Relaxed structures from a DFT study of perovskite NaTaO3; (111) film at 0% biaxial strain

They can include metastable forms, forms that only their symmetry keeps from distorting, and reference structures, such as a clean host or a free molecule. Many lattices were held, and may come from another functional. Learned potentials proposed many of the starting structures, and made any amorphous part.

A crystal, started in the perovskite structure (NaTaO3), loosely relaxed in PBEsol while clamped as a (111) film:
{"group": "P2_1/c", "cell": {"a": 7.781, "b": 5.502, "c": 5.518, "beta": 90.12}, "sites": [["Na", "4e", 0.2499, 0.5033, 0.9794], ["O", "4e", 0.0335, 0.7156, 0.2161], ["O", "4e", 0.25, 0.0655, 0.0118], ["O", "4e", 0.4665, 0.7154, 0.2158], ["Ta", "2a", 0, 0, 0], ["Ta", "2b", 0.5, 0, 0]]}

A crystal, started in the perovskite structure (NaTaO3), relaxed in PBEsol while clamped as a (111) film:
{"group": "Pnma", "cell": {"a": 5.502, "b": 7.797, "c": 5.479}, "sites": [["Na", "4c", 0.0218, 0.75, 0.5023], ["O", "4c", 0.0125, 0.25, 0.9362], ["O", "8d", 0.2119, 0.0325, 0.2886], ["Ta", "4a", 0, 0, 0]]}

A crystal, started in the perovskite structure (NaTaO3), relaxed in r2SCAN+rVV10 while clamped as a (111) film:
{"group": "P2_1/c", "cell": {"a": 5.441, "b": 5.469, "c": 9.47, "beta": 125.05}, "sites": [["Na", "4e", 0.2541, 0.5289, 0.7504], ["O", "4e", 0.178, 0.5162, 0.25], ["O", "4e", 0.2438, 0.2076, 0.037], ["O", "4e", 0.33, 0.7076, 0.0369], ["Ta", "2b", 0.5, 0, 0], ["Ta", "2c", 0, 0, 0.5]]}

A crystal, started in the perovskite structure (NaTaO3), relaxed in LDA while clamped as a (111) film:
{"group": "P2_1/c", "cell": {"a": 5.409, "b": 5.44, "c": 9.421, "beta": 125.03}, "sites": [["Na", "4e", 0.2534, 0.5286, 0.75], ["O", "4e", 0.1771, 0.5171, 0.25], ["O", "4e", 0.243, 0.2063, 0.0374], ["O", "4e", 0.3319, 0.7063, 0.0374], ["Ta", "2b", 0.5, 0, 0], ["Ta", "2c", 0, 0, 0.5]]}
